RPBE on r2SCAN geometries gives Hf at an Ti site in a-Ru₅₀Ti₅₀ (average over sites) (remark: the same calculation in r2SCAN missed its lab check; a learned potential made the glass; some hops don't start from their lowest state; only 1 site gave a value; sites were chosen for an easy hop of the host's atom) a difference in vacancy-mediated diffusion activation energy from Ti self-diffusion, taken as barrier difference less vacancy binding energy of -0.43 eV.